Computed values

near-interface W_Ga plus H in an a-HfO2/a-InGaZnO4 stack, 2.8 Å into the amorphous InGaZnO4 from interface 1
functional: r2SCAN
remark: one site in one model; shallow levels aren't counted; includes a wider rearrangement of the stack
stable charge state across the a-InGaZnO4 band gap: 4 e

near-interface W_Ga with added H in a-SiO2/a-InGaZnO4 (model 2), 2.5 Å into the amorphous InGaZnO4 from interface 1
functional: HSE06
remark: one site in one model; shallow levels aren't counted; the passivant doesn't stay bonded at the defect; includes a wider rearrangement of the stack; its depth differs with its charge
stable charge state across the a-InGaZnO4 band gap: 4 e

oxygen vacancy near the a-Al2O3/a-InGaZnO4 interface, 5.1 Å into the amorphous Al2O3 from interface 1
functional: TASK
remark: one site in one model; shallow levels aren't counted; a nearby site is lower; a lower state of another sort isn't counted; a lower structure may be missing
stable charge state across the a-InGaZnO4 band gap: 2 e